## Nb5Si [Cmmm]
r2SCAN meta-GGA results
V/N: 17.2 A^3/atom

## Sn2SrNa [Cmcm]
r2SCAN meta-GGA results
V/N: 32.4 A^3/atom